Simulation summary

Calculations on W2CoB2 (space group Immm) (crystal structure from r²SCAN, cell edges a, b, c in order of increasing length) with HSE06 yield a (ρ₀λ)_a, constant mean free path of 11.4 ×10⁻¹⁶ Ω m², a resistivity–mean free path product for transport along b, constant-λ approximation of 7.39 ×10⁻¹⁶ Ω m², a resistivity–mean free path product for transport along c, constant-λ approximation of 14.5 ×10⁻¹⁶ Ω m² and a resistivity-mean free path product ρλ in the constant-λ approximation (from the orientationally averaged conductivity) of 10.3 ×10⁻¹⁶ Ω m².